Calculated properties

Q: What does r2SCAN+rVV10 give for the reaction Ru(dmbd)(CO)3 → RuC9H10O3* (in which the surface's O-H bond parts; Ru(dmbd)(CO)3 = tricarbonyl(2,3-dimethylbutadiene)ruthenium) on hydroxylated wz-ZnO(0001) slab with a bridging OH surface density of 5.6 nm⁻² (slab cell with a surface area of 1.08 nm²) (remark: the polar slab has an unscreened field)?
A: The dTS(C–O) of the bond formed in the reaction is 1.96 angstrom, the O–H separation at the saddle point for the bond that breaks is 0.98 angstrom, the lower limit on the imaginary-mode wavenumber at the TS is 187 1/cm and the ZPE correction to ETS (reference: separated reactants) is 0.02 eV.

Task: estimate the r2SCAN+rVV10 result for the reaction Ru(dmbd)(CO)3 → RuC9H10O3* (in which its C bonds to the surface's O; Ru(dmbd)(CO)3 = tricarbonyl(2,3-dimethylbutadiene)ruthenium) on a-InGaZnO4 with a surface OH coverage of 6.9 per nm² (slab cell with a surface area of 1.16 nm²) (remark: one patch of a glass that a learned potential made; the slab has a lower form).
Answer: dTS(C–O) of the bond formed in the reaction 1.65 angstrom and lower limit on the imaginary-mode wavenumber at the TS 114 1/cm